Calculated properties

tetragonal perovskite strontium hafnium oxide / DFT (PBEsol) / mean atomic volume 13 Å^3/atom
TaTi in Pm-3m, (110) surface, 11.6 Å film / DFT (PBE) / average nearest-neighbor distance 2.738 Å / film thickness measured between the outermost atomic centers 9.209 Å / min. internuclear distance 2.691 Å
SnZnSe2 in R3m / PBEsol+D3 (remark: doubtful: the gap is so narrow that the bands may be inverted) / hole effective mass m_h* harmonically averaged over directions 0.172 mₑ
CNNb₂ in P4/mmm, no. 123 / rVV10 (remark: doubtful) / N(E) within ~0.4 eV of E_F 0.489 states/eV per atom